tetragonal BiSc2O2 in I4/mmm by r2SCAN meta-GGA → magnetic moment per atom 0.00 μB per atom
triclinic KFe2Al3Si2O10(OH)2 in P1 by r2SCAN meta-GGA → magnetic moment per atom 0.00 μB per atom
V4GaC2 in Cmcm by r2SCAN meta-GGA (remark: the magnetic order is undecided) → magnetic moment per atom 0.00 μB per atom
orthorhombic Cu3VO6 in Cmc21 by r2SCAN+U → magnetic moment per atom 0.00 μB per atom
monoclinic SbP3O9 in Cc by r2SCAN meta-GGA → magnetic moment per atom 0.00 μB per atom
orthorhombic Rb3In2Sb3 in Cmcm by r2SCAN+rVV10 → magnetic moment per atom 0.00 μB per atom
tetragonal Zr3Si2 in P4/mbm by r2SCAN meta-GGA → magnetic moment per atom 0.00 μB per atom
rhombohedral La2MgNiO6 in R-3 by r2SCAN+U → magnetic moment per atom 0.00 μB per atom